Relaxed structures from a DFT study of interstitial O at the threading edge (a-type) dislocation in AlN (P63mc)

They can include metastable forms and reference structures, such as a clean host or a free molecule. Learned potentials proposed many of the starting structures, and made any amorphous part.

The defect in the perfect supercell (Al336N336O, charge -1), relaxed in r2SCAN:
673
Lattice="17.088 -18.8346 0 20.1949 18.8346 0 0 0 9.9566" pbc="T T T"
O 17.614 -17.347 1.171
N 18.623 -14.357 1.888
N 21.748 -14.351 1.88
N 15.518 -14.32 1.885
N 10.867 -11.657 1.885
N 17.086 -11.654 1.887
N 20.198 -11.659 1.883
N 23.303 -11.66 1.883
N 13.967 -11.645 1.884
N 9.318 -8.969 1.884
N 12.423 -8.963 1.884
N 15.533 -8.966 1.885
N 18.642 -8.968 1.885
N 21.75 -8.969 1.884
N 24.856 -8.97 1.883
N 7.769 -6.281 1.882
N 10.874 -6.277 1.883
N 13.982 -6.277 1.884
N 17.089 -6.277 1.884
N 20.196 -6.278 1.884
N 23.302 -6.279 1.884
N 26.408 -6.279 1.884
N 29.515 -6.28 1.884
N 6.22 -3.594 1.88
N 9.325 -3.589 1.882
N 12.43 -3.587 1.883
N 15.536 -3.587 1.884
N 18.642 -3.588 1.884
N 21.748 -3.588 1.884
N 24.854 -3.589 1.884
N 27.96 -3.589 1.884
N 31.067 -3.59 1.885
N 1.578 -0.918 1.89
N 4.676 -0.906 1.875
N 7.777 -0.899 1.88
N 10.88 -0.897 1.882
N 13.985 -0.897 1.883
N 17.09 -0.897 1.883
N 20.195 -0.897 1.884
N 23.3 -0.898 1.884
N 26.405 -0.898 1.885
N 29.51 -0.898 1.885
N 32.615 -0.899 1.887
N 35.725 -0.878 1.888
N 3.137 1.782 1.89
N 6.233 1.794 1.878
N 9.331 1.794 1.881
N 12.433 1.794 1.882
N 15.537 1.794 1.883
N 18.642 1.794 1.883
N 21.746 1.794 1.884
N 24.85 1.794 1.884
N 27.952 1.794 1.885
N 31.048 1.797 1.885
N 34.14 1.791 1.885
N 7.77 4.485 1.882
N 10.877 4.485 1.882
N 13.983 4.485 1.883
N 17.088 4.485 1.883
N 20.194 4.484 1.883
N 23.299 4.484 1.884
N 26.403 4.485 1.884
N 29.508 4.486 1.885
N 32.612 4.489 1.888
N 9.322 7.175 1.883
N 12.429 7.175 1.883
N 15.535 7.175 1.883
N 18.641 7.175 1.883
N 21.747 7.174 1.883
N 24.852 7.174 1.884
N 27.958 7.175 1.884
N 10.874 9.865 1.883
N 13.981 9.865 1.883
N 17.088 9.865 1.883
N 20.194 9.865 1.883
N 23.301 9.864 1.883
N 26.408 9.863 1.883
N 24.858 12.549 1.881
N 15.534 12.555 1.883
N 18.641 12.556 1.883
N 21.748 12.554 1.882
N 17.087 15.244 1.883
N 20.194 15.248 1.88
N 23.31 15.231 1.878
N 16.94 -16.957 2.421
Al 20.195 -15.257 2.462
Al 13.972 -15.243 2.471
Al 12.42 -12.551 2.476
Al 21.75 -12.559 2.472
Al 15.518 -12.529 2.473
Al 18.645 -12.548 2.47
Al 10.871 -9.863 2.474
Al 13.975 -9.855 2.475
Al 17.088 -9.86 2.475
Al 20.196 -9.864 2.473
Al 23.303 -9.867 2.473
Al 26.409 -9.867 2.473
Al 9.322 -7.175 2.473
Al 12.427 -7.171 2.474
Al 15.535 -7.172 2.474
Al 18.642 -7.174 2.474
Al 21.749 -7.175 2.473
Al 24.855 -7.176 2.473
Al 27.962 -7.176 2.473
Al 4.668 -4.493 2.47
Al 7.772 -4.488 2.471
Al 10.877 -4.484 2.472
Al 13.983 -4.483 2.473
Al 17.089 -4.484 2.473
Al 20.195 -4.485 2.473
Al 23.301 -4.485 2.473
Al 26.407 -4.486 2.474
Al 29.513 -4.487 2.474
Al 3.127 -1.812 2.464
Al 6.225 -1.8 2.469
Al 9.327 -1.795 2.471
Al 12.432 -1.794 2.472
Al 15.537 -1.794 2.473
Al 18.642 -1.794 2.473
Al 21.747 -1.795 2.473
Al 24.853 -1.795 2.474
Al 27.958 -1.796 2.474
Al 31.062 -1.797 2.476
Al 34.169 -1.801 2.47
Al 1.594 0.873 2.511
Al 4.686 0.888 2.464
Al 7.78 0.895 2.47
Al 10.881 0.896 2.471
Al 13.985 0.897 2.472
Al 17.089 0.897 2.473
Al 20.194 0.896 2.473
Al 23.298 0.896 2.474
Al 26.402 0.896 2.474
Al 29.501 0.896 2.475
Al 32.589 0.896 2.473
Al 6.216 3.585 2.469
Al 9.324 3.587 2.471
Al 12.43 3.588 2.472
Al 15.536 3.588 2.473
Al 18.641 3.587 2.473
Al 21.746 3.587 2.473
Al 24.851 3.587 2.474
Al 27.955 3.588 2.474
Al 31.059 3.59 2.476
Al 7.769 6.277 2.471
Al 10.875 6.278 2.472
Al 13.982 6.278 2.472
Al 17.088 6.278 2.473
Al 20.194 6.278 2.473
Al 23.299 6.278 2.473
Al 26.405 6.278 2.474
Al 29.51 6.279 2.474
Al 12.428 8.968 2.473
Al 15.535 8.969 2.473
Al 18.641 8.969 2.472
Al 21.747 8.968 2.472
Al 24.854 8.968 2.472
Al 27.961 8.968 2.473
Al 13.98 11.658 2.473
Al 17.088 11.659 2.472
Al 20.195 11.659 2.471
Al 23.302 11.658 2.471
Al 26.411 11.656 2.472
Al 15.533 14.348 2.473
Al 18.643 14.349 2.472
Al 21.75 14.349 2.469
Al 20.202 17.046 2.462
Al 17.057 -15.123 2.583
Al 35.605 0.86 2.584
N 13.97 -15.242 4.372
N 20.198 -15.241 4.36
N 12.422 -12.551 4.376
N 21.75 -12.555 4.372
N 15.524 -12.539 4.373
N 18.644 -12.545 4.369
N 10.872 -9.863 4.374
N 13.977 -9.857 4.374
N 17.087 -9.861 4.375
N 20.196 -9.862 4.373
N 23.303 -9.866 4.372
N 26.409 -9.866 4.372
N 9.323 -7.176 4.372
N 12.428 -7.172 4.373
N 15.535 -7.173 4.373
N 18.642 -7.174 4.373
N 21.749 -7.175 4.373
N 24.855 -7.176 4.373
N 27.961 -7.176 4.373
N 4.67 -4.495 4.369
N 7.774 -4.488 4.371
N 10.878 -4.484 4.372
N 13.984 -4.484 4.373
N 17.089 -4.484 4.373
N 20.195 -4.485 4.373
N 23.301 -4.485 4.373
N 26.407 -4.486 4.373
N 29.513 -4.486 4.373
N 3.13 -1.814 4.36
N 6.226 -1.8 4.369
N 9.329 -1.796 4.37
N 12.432 -1.794 4.372
N 15.537 -1.794 4.372
N 18.642 -1.794 4.373
N 21.747 -1.795 4.373
N 24.852 -1.795 4.373
N 27.958 -1.796 4.374
N 31.063 -1.796 4.375
N 34.166 -1.802 4.369
N 1.599 0.87 4.428
N 4.69 0.887 4.36
N 7.782 0.894 4.369
N 10.882 0.896 4.371
N 13.985 0.897 4.372
N 17.089 0.896 4.372
N 20.194 0.896 4.373
N 23.298 0.896 4.373
N 26.402 0.895 4.374
N 29.503 0.895 4.374
N 32.601 0.896 4.373
N 6.219 3.586 4.369
N 9.325 3.587 4.371
N 12.43 3.587 4.372
N 15.536 3.587 4.372
N 18.641 3.587 4.373
N 21.746 3.587 4.373
N 24.851 3.587 4.373
N 27.956 3.587 4.374
N 31.06 3.588 4.376
N 7.769 6.278 4.371
N 10.876 6.278 4.372
N 13.982 6.278 4.372
N 17.088 6.278 4.372
N 20.194 6.278 4.372
N 23.3 6.277 4.373
N 26.406 6.278 4.373
N 29.511 6.279 4.374
N 12.428 8.968 4.372
N 15.534 8.968 4.372
N 18.641 8.968 4.372
N 21.747 8.968 4.372
N 24.854 8.967 4.372
N 27.962 8.968 4.373
N 13.98 11.658 4.373
N 17.087 11.658 4.372
N 20.195 11.658 4.371
N 23.303 11.657 4.371
N 26.412 11.655 4.371
N 15.531 14.347 4.373
N 18.64 14.347 4.372
N 21.751 14.347 4.369
N 20.19 17.035 4.36
N 17.075 -15.192 4.468
N 35.675 0.88 4.469
Al 17.095 -17.046 4.92
Al 1.57 -0.936 4.942
Al 3.149 1.798 4.942
Al 15.501 -14.322 4.987
Al 18.664 -14.33 4.977
Al 21.754 -14.35 4.959
Al 10.868 -11.656 4.964
Al 17.087 -11.655 4.964
Al 20.199 -11.654 4.963
Al 23.304 -11.659 4.962
Al 13.972 -11.647 4.966
Al 9.319 -8.968 4.963
Al 12.424 -8.964 4.964
Al 15.533 -8.965 4.964
Al 18.642 -8.967 4.963
Al 21.75 -8.968 4.962
Al 24.856 -8.969 4.962
Al 7.769 -6.28 4.961
Al 10.874 -6.277 4.962
Al 13.982 -6.276 4.963
Al 17.089 -6.277 4.963
Al 20.196 -6.278 4.963
Al 23.302 -6.279 4.962
Al 26.408 -6.279 4.962
Al 29.515 -6.28 4.962
Al 6.22 -3.593 4.959
Al 9.325 -3.589 4.96
Al 12.43 -3.587 4.962
Al 15.536 -3.587 4.962
Al 18.642 -3.588 4.962
Al 21.748 -3.588 4.963
Al 24.854 -3.589 4.963
Al 27.96 -3.589 4.963
Al 31.066 -3.59 4.963
Al 4.672 -0.904 4.956
Al 7.776 -0.899 4.959
Al 10.879 -0.897 4.961
Al 13.984 -0.897 4.962
Al 17.089 -0.897 4.962
Al 20.195 -0.897 4.962
Al 23.3 -0.898 4.963
Al 26.405 -0.898 4.963
Al 29.51 -0.899 4.964
Al 32.617 -0.899 4.964
Al 35.722 -0.927 4.978
Al 6.23 1.791 4.958
Al 9.33 1.793 4.96
Al 12.432 1.794 4.961
Al 15.537 1.794 4.962
Al 18.642 1.794 4.962
Al 21.746 1.793 4.963
Al 24.85 1.793 4.963
Al 27.953 1.794 4.964
Al 31.052 1.794 4.966
Al 34.133 1.807 4.987
Al 7.771 4.484 4.96
Al 10.877 4.484 4.961
Al 13.983 4.485 4.962
Al 17.088 4.484 4.962
Al 20.194 4.484 4.962
Al 23.299 4.484 4.963
Al 26.403 4.484 4.963
Al 29.507 4.486 4.964
Al 32.61 4.49 4.964
Al 9.322 7.175 4.961
Al 12.428 7.175 4.962
Al 15.535 7.175 4.962
Al 18.641 7.175 4.962
Al 21.747 7.175 4.962
Al 24.852 7.174 4.962
Al 27.958 7.175 4.963
Al 10.874 9.865 4.962
Al 13.981 9.865 4.962
Al 17.088 9.865 4.962
Al 20.194 9.865 4.961
Al 23.301 9.864 4.961
Al 26.408 9.863 4.962
Al 15.533 12.553 4.962
Al 18.641 12.554 4.961
Al 21.749 12.554 4.96
Al 24.859 12.55 4.96
Al 17.084 15.24 4.963
Al 20.196 15.242 4.959
Al 23.312 15.234 4.958
N 1.563 -0.95 6.82
N 3.158 1.811 6.82
N 17.093 -17.045 6.878
N 15.502 -14.329 6.869
N 18.666 -14.334 6.863
N 21.757 -14.347 6.86
N 10.868 -11.657 6.864
N 13.973 -11.651 6.866
N 17.087 -11.66 6.865
N 20.198 -11.655 6.863
N 23.305 -11.659 6.861
N 9.319 -8.969 6.862
N 12.424 -8.965 6.863
N 15.534 -8.967 6.863
N 18.642 -8.968 6.863
N 21.75 -8.968 6.862
N 24.856 -8.969 6.862
N 7.769 -6.281 6.861
N 10.874 -6.277 6.862
N 13.982 -6.277 6.862
N 17.089 -6.278 6.863
N 20.196 -6.278 6.862
N 23.302 -6.279 6.862
N 26.408 -6.279 6.862
N 29.515 -6.279 6.862
N 6.219 -3.592 6.859
N 9.324 -3.589 6.86
N 12.43 -3.588 6.861
N 15.536 -3.587 6.862
N 18.642 -3.588 6.862
N 21.748 -3.588 6.862
N 24.854 -3.588 6.862
N 27.96 -3.589 6.863
N 31.067 -3.589 6.863
N 4.667 -0.901 6.857
N 7.775 -0.899 6.858
N 10.879 -0.897 6.86
N 13.984 -0.897 6.861
N 17.09 -0.897 6.862
N 20.195 -0.897 6.862
N 23.3 -0.898 6.862
N 26.406 -0.898 6.863
N 29.512 -0.898 6.864
N 32.621 -0.897 6.865
N 35.727 -0.927 6.863
N 6.232 1.793 6.857
N 9.331 1.794 6.86
N 12.433 1.794 6.861
N 15.537 1.794 6.861
N 18.642 1.794 6.862
N 21.747 1.793 6.862
N 24.851 1.793 6.863
N 27.954 1.794 6.863
N 31.055 1.795 6.866
N 34.14 1.81 6.869
N 7.773 4.485 6.859
N 10.878 4.485 6.861
N 13.983 4.485 6.861
N 17.089 4.484 6.862
N 20.194 4.484 6.862
N 23.299 4.484 6.862
N 26.404 4.484 6.863
N 29.508 4.486 6.864
N 32.61 4.49 6.865
N 9.323 7.175 6.861
N 12.429 7.175 6.861
N 15.535 7.175 6.861
N 18.641 7.175 6.861
N 21.747 7.174 6.862
N 24.853 7.174 6.862
N 27.958 7.175 6.863
N 10.875 9.865 6.862
N 13.981 9.865 6.862
N 17.087 9.865 6.862
N 20.194 9.864 6.861
N 23.301 9.863 6.861
N 26.408 9.863 6.861
N 24.858 12.549 6.86
N 15.533 12.554 6.862
N 18.641 12.553 6.861
N 21.749 12.551 6.86
N 17.084 15.241 6.863
N 20.195 15.238 6.86
N 23.31 15.232 6.858
Al 1.621 0.857 7.313
Al 17.084 -15.204 7.379
Al 4.667 -4.493 7.449
Al 7.771 -4.487 7.449
Al 3.118 -1.81 7.448
Al 6.221 -1.798 7.447
Al 9.326 -1.795 7.449
Al 4.68 0.895 7.448
Al 7.779 0.895 7.449
Al 10.881 0.896 7.45
Al 35.689 0.878 7.379
Al 6.221 3.586 7.448
Al 9.325 3.587 7.449
Al 7.77 6.278 7.45
Al 20.195 11.658 7.45
Al 23.303 11.657 7.45
Al 21.752 14.345 7.448
Al 20.207 -15.251 7.451
Al 13.964 -15.238 7.467
Al 12.42 -12.551 7.454
Al 21.752 -12.556 7.45
Al 15.526 -12.541 7.462
Al 18.647 -12.548 7.461
Al 10.871 -9.863 7.453
Al 13.977 -9.858 7.454
Al 17.088 -9.864 7.452
Al 20.197 -9.863 7.453
Al 23.303 -9.866 7.451
Al 26.409 -9.866 7.451
Al 9.322 -7.175 7.451
Al 12.427 -7.172 7.452
Al 15.535 -7.173 7.452
Al 18.642 -7.174 7.452
Al 21.749 -7.175 7.452
Al 24.855 -7.176 7.451
Al 27.962 -7.176 7.451
Al 10.877 -4.484 7.451
Al 13.983 -4.484 7.451
Al 17.089 -4.484 7.452
Al 20.195 -4.485 7.452
Al 23.301 -4.485 7.452
Al 26.407 -4.486 7.452
Al 29.514 -4.486 7.452
Al 12.431 -1.794 7.451
Al 15.537 -1.794 7.451
Al 18.642 -1.794 7.452
Al 21.747 -1.795 7.452
Al 24.853 -1.795 7.452
Al 27.959 -1.796 7.452
Al 31.065 -1.796 7.452
Al 34.17 -1.803 7.461
Al 13.985 0.897 7.451
Al 17.089 0.897 7.451
Al 20.194 0.896 7.452
Al 23.299 0.896 7.452
Al 26.403 0.896 7.453
Al 29.505 0.896 7.454
Al 32.603 0.896 7.462
Al 12.43 3.587 7.45
Al 15.536 3.587 7.451
Al 18.641 3.587 7.451
Al 21.746 3.587 7.452
Al 24.851 3.587 7.452
Al 27.956 3.587 7.453
Al 31.059 3.589 7.454
Al 10.876 6.278 7.45
Al 13.982 6.278 7.451
Al 17.088 6.278 7.451
Al 20.194 6.278 7.451
Al 23.299 6.278 7.451
Al 26.405 6.278 7.452
Al 29.511 6.279 7.453
Al 12.428 8.968 7.451
Al 15.534 8.968 7.451
Al 18.641 8.968 7.451
Al 21.747 8.968 7.451
Al 24.854 8.967 7.451
Al 27.961 8.968 7.452
Al 13.98 11.658 7.451
Al 17.087 11.658 7.451
Al 26.411 11.656 7.45
Al 15.532 14.347 7.452
Al 18.642 14.347 7.45
Al 20.203 17.032 7.451
N 1.661 0.835 9.159
N 17.078 -15.222 9.279
N 4.668 -4.493 9.348
N 7.773 -4.488 9.349
N 3.121 -1.81 9.347
N 6.225 -1.8 9.345
N 9.328 -1.796 9.349
N 12.432 -1.794 9.35
N 4.682 0.893 9.347
N 7.78 0.894 9.348
N 10.881 0.896 9.349
N 35.702 0.892 9.279
N 6.217 3.587 9.348
N 9.324 3.587 9.349
N 7.769 6.278 9.35
N 20.195 11.658 9.35
N 23.302 11.657 9.35
N 26.412 11.655 9.35
N 21.75 14.348 9.348
N 20.191 -15.257 9.354
N 13.975 -15.244 9.364
N 12.423 -12.554 9.354
N 15.53 -12.55 9.358
N 18.64 -12.56 9.36
N 21.748 -12.56 9.35
N 10.873 -9.865 9.352
N 13.979 -9.861 9.352
N 17.088 -9.864 9.352
N 20.195 -9.867 9.352
N 23.302 -9.867 9.351
N 26.409 -9.866 9.351
N 9.323 -7.176 9.351
N 12.428 -7.173 9.351
N 15.535 -7.174 9.352
N 18.642 -7.175 9.352
N 21.749 -7.176 9.351
N 24.855 -7.176 9.351
N 27.962 -7.176 9.351
N 10.878 -4.485 9.35
N 13.984 -4.484 9.351
N 17.089 -4.484 9.351
N 20.195 -4.485 9.351
N 23.301 -4.486 9.351
N 26.407 -4.486 9.351
N 29.514 -4.486 9.352
N 15.537 -1.794 9.351
N 18.642 -1.794 9.351
N 21.747 -1.795 9.351
N 24.853 -1.795 9.352
N 27.959 -1.795 9.352
N 31.066 -1.795 9.352
N 34.177 -1.791 9.36
N 13.985 0.897 9.35
N 17.089 0.897 9.351
N 20.194 0.896 9.351
N 23.299 0.896 9.351
N 26.403 0.895 9.352
N 29.508 0.896 9.353
N 32.613 0.897 9.358
N 12.43 3.588 9.35
N 15.536 3.587 9.351
N 18.641 3.587 9.351
N 21.746 3.587 9.351
N 24.852 3.587 9.352
N 27.957 3.587 9.352
N 31.063 3.589 9.354
N 10.876 6.278 9.35
N 13.982 6.278 9.35
N 17.088 6.278 9.351
N 20.194 6.278 9.351
N 23.3 6.277 9.351
N 26.406 6.278 9.351
N 29.512 6.279 9.352
N 12.428 8.969 9.351
N 15.535 8.969 9.351
N 18.641 8.968 9.351
N 21.747 8.968 9.35
N 24.854 8.967 9.351
N 27.962 8.968 9.351
N 13.981 11.659 9.351
N 17.088 11.66 9.351
N 15.534 14.35 9.352
N 18.643 14.352 9.35
N 20.201 17.049 9.354
Al 17.141 -17.073 9.474
Al 15.537 -14.353 9.935
Al 18.628 -14.367 9.935
Al 21.747 -14.356 9.938
Al 10.869 -11.658 9.942
Al 13.975 -11.654 9.942
Al 17.087 -11.658 9.943
Al 20.196 -11.662 9.94
Al 23.302 -11.662 9.939
Al 9.319 -8.969 9.941
Al 12.425 -8.966 9.941
Al 15.534 -8.967 9.942
Al 18.642 -8.969 9.941
Al 21.749 -8.97 9.941
Al 24.855 -8.97 9.94
Al 7.769 -6.28 9.939
Al 10.875 -6.277 9.94
Al 13.982 -6.277 9.941
Al 17.089 -6.278 9.941
Al 20.196 -6.279 9.941
Al 23.302 -6.279 9.941
Al 26.408 -6.28 9.941
Al 29.515 -6.279 9.941
Al 6.219 -3.592 9.937
Al 9.324 -3.589 9.939
Al 12.43 -3.587 9.94
Al 15.536 -3.587 9.94
Al 18.642 -3.588 9.941
Al 21.748 -3.588 9.941
Al 24.854 -3.589 9.941
Al 27.96 -3.589 9.941
Al 31.068 -3.589 9.941
Al 1.573 -0.885 9.925
Al 4.671 -0.903 9.932
Al 7.775 -0.899 9.937
Al 10.879 -0.897 9.939
Al 13.984 -0.897 9.94
Al 17.089 -0.897 9.94
Al 20.195 -0.897 9.941
Al 23.3 -0.898 9.941
Al 26.406 -0.898 9.941
Al 29.512 -0.898 9.942
Al 32.619 -0.898 9.943
Al 35.736 -0.878 9.935
Al 3.107 1.771 9.924
Al 6.226 1.792 9.936
Al 9.328 1.793 9.938
Al 12.432 1.794 9.939
Al 15.537 1.794 9.94
Al 18.642 1.794 9.94
Al 21.746 1.793 9.941
Al 24.851 1.793 9.941
Al 27.955 1.793 9.942
Al 31.059 1.795 9.943
Al 34.178 1.791 9.935
Al 7.769 4.484 9.938
Al 10.877 4.484 9.939
Al 13.983 4.485 9.94
Al 17.088 4.485 9.94
Al 20.194 4.484 9.94
Al 23.299 4.484 9.941
Al 26.404 4.484 9.941
Al 29.509 4.485 9.942
Al 32.615 4.488 9.946
Al 9.322 7.174 9.939
Al 12.428 7.175 9.94
Al 15.535 7.175 9.94
Al 18.641 7.175 9.94
Al 21.747 7.175 9.94
Al 24.853 7.174 9.941
Al 27.959 7.175 9.941
Al 10.874 9.865 9.94
Al 13.981 9.865 9.94
Al 17.088 9.866 9.94
Al 20.194 9.865 9.94
Al 23.301 9.864 9.94
Al 26.408 9.863 9.94
Al 15.534 12.556 9.94
Al 18.642 12.557 9.939
Al 21.749 12.555 9.939
Al 24.858 12.551 9.939
Al 17.09 15.247 9.94
Al 23.309 15.238 9.937
Al 20.199 15.251 9.938
